Crystal	Symmetry	Functional	Result
tetragonal Ga3Au4AgY2	P-4m2	r2SCAN	Au–Ga nearest-neighbor distance 2.46 Å; Ag–Au nearest-neighbor distance 2.71 Å; Y–Au nearest-neighbor distance 3.21 Å
PbFeBr5	C2/c	r2SCAN+U+rVV10	calculated E_gap 1.15 eV